First-principles data

N2H4 adsorbed on Ru(0001) precovered with 1.3 PhEt per nm², 1.59 nm² cell, PhEt: ethylbenzene; rev-vdW-DF2; minimum bond length from adsorbed-species nitrogen to surface ruthenium 2.19 angstrom; adsorbate N–H bond length 1.03 angstrom; adsorbate N–N bond length 1.47 angstrom